Simulation summary

[DFT (PBEsol)] Ag5In3O4 (space group No. 12), at a pressure of 5 GPa: average volume per atom = 16 Å³/atom
[vdW-DF2] AlGaN3Sc (space group No. 9): conduction-band effective mass = 0.76 m0